Simulation summary

hybrid DFT (HSE06) run on bixbyite diindium trioxide, (C_O + H_i) complex, in its lowest form at each charge (remark: not checked against measurements) finished: change in defect formation energy at -1.5% volumetric strain under hydrostatic deformation, charge state -1, Fermi level at the VBM = 126 meV, change in defect formation energy at +1.5% volumetric strain under hydrostatic deformation, charge state -1, Fermi level at the VBM = -124 meV, ΔEf at -2% biaxial strain in the (001) plane, lowest-energy defect orientation, q = -1, EF = E_VBM = 100 meV, strain-induced shift in formation energy for the lowest-energy defect orientation, uniaxial stress along [110], -1% strain, q = -1, EF = E_VBM = 16 meV, strain-induced shift in formation energy for the lowest-energy defect orientation, uniaxial stress along [110], +1% strain, q = -1, EF = E_VBM = -41 meV
hybrid DFT (HSE06) run on zinc-blende SiGe, V_Ge, an ordered alloy, charge -2, spin 1, about D2d symmetry, nucleus: Si with 4 Ge at 2.40 to 2.44 Å, 4.24 Å from the atom with the most spin, mean of 4 alike (remark: a lower, rearranged state exists; the state is in doubt; the isotropic part lacks core polarization) finished: weakest principal silicon-29 hyperfine coupling = -13.7 MHz, middle principal silicon-29 HFC value by magnitude = -14.2 MHz, silicon-29 hyperfine interaction along the principal axis of strongest coupling = -21.2 MHz
RPBE//rev-vdW-DF2 run on Ta(NH2)Br on N-terminated ε-TaN(10-11) (remark: the same calculation in rev-vdW-DF2 missed its lab check) finished: formation energy referenced to solid Ta and gas-phase HBr, NH3 and H2 = -2.52 eV
DFT (r2SCAN) run on W solute at the hcp Ru (21-31) twin boundary, 1.07 solute atoms per nm² (remark: this method missed its lab check) finished: segregation energy at the most stable site, relative to the most stable site in bulk Ru (negative = bound) = -0.24 eV
r2SCAN+rVV10 run on clean Si0.75Ge0.25(001)-2×1, band of the bend of SiH bonded to Ge and two Si (2 modes per cell) at the reacting site after the step SiH4(g) → SiH3* + H* (at the two atoms of one dimer (bare Si and bare Si)), 2.4 nm² cell (remark: not checked against measurements; this method's intensities are noisy on Si and Ge, and weak ones by twofold or more; the product may have lower forms) finished: infrared band strength per cell for out-of-plane polarisation = 0.4 km/mol
r2SCAN-D4//ωB97X-D3(BJ) run on product complex for the gas-phase abstraction reaction VOCl3 + H → VOCl2 + HCl, doublet (remark: not checked against measurements) finished: relative enthalpy at 298 K (vs. separated reactants) = -128.2 kJ/mol
B3LYP-D4/C-PCM run on Si-O cleavage by aqueous HF/CH3COOH in a Si(OH)F2-OSiH3 cluster representing SiO2, 3 further explicit waters, etchant at 1 mol/L, its parts already together, associative path (remark: this method missed its lab check) finished: Gibbs energy change at 25 °C on going from the structure at the foot of the ωB97M-V barrier to the one at its top = 33.5 kJ/mol
r2SCAN ΔSCF on r2SCAN+rVV10 geometries run on bare RuAl(110) surface, S atom (in F3S; bonded to 3 F, and to Ru of the surface) of reacted SF6 (split into F3S (on Ru), 2 × F (on Al and Ru) and F (on Al)), coverage 1.00 per nm² (remark: not checked against measurements; other products may be lower) finished: XPS chemical shift of S 2p3/2 vs. S bonded to 6 F in SF6(g) (adsorbate-free surface work function added) = -8.28 eV, S 2p3/2 BE shift due to initial-state effects, relative to S with bonds to 6 F in SF6 vapor, with the adsorbate-free surface's WF added = -4.04 eV, core-hole relaxation component of the sulfur 2p3/2 binding energy shift relative to S bonded to 6 F in an isolated SF6 molecule, vacuum-aligned by adding the work function of the adsorbate-free slab = -4.24 eV
hybrid DFT (HSE06) run on monoclinic hafnium(IV) oxide, Ta_i, net spin 1 μB at charge +2 and 0 μB at charge +1 finished: (2+/+) level relative to the valence band maximum = 4.13 eV, (2+/+) level's depth below the conduction band minimum = 1.59 eV
DFT (r2SCAN) run on boron nitride (BN) in F-43m, in tension along [100], other stresses relaxed finished: volume strain εV in tension at ε = 1% = 0.7 %, volume strain εV in tension at ε = 2.5% = 1.7 %, volume strain εV in tension at ε = 5% = 3.5 %, volume strain εV in tension at ε = 7.5% = 5.5 %, volume strain εV in tension at ε = 10% = 7.6 %, volume strain εV in tension at ε = 12.5% = 9.8 %
RPBE//rev-vdW-DF2 run on dissociation step *Al(C2H5)3I → *Al(C2H5)2I + *C2H5 on the (111) facet of Al3Sc terminated by both Al and Sc (remark: this method puts whole depositions too far uphill; an adsorbate has partly split) finished: energy change of the surface reaction, each species adsorbed on its own = -0.38 eV
r2SCAN+rVV10 run on wurtzite AlN with In on 16.7% of the cation sites, (0001) film at +1% biaxial strain, one quasi-random Al40In8N48 cell (remark: this method missed its lab check) finished: ordinary component of the high-frequency dielectric tensor, E ⊥ c = 4.62, ion-clamped dielectric constant parallel to c = 4.80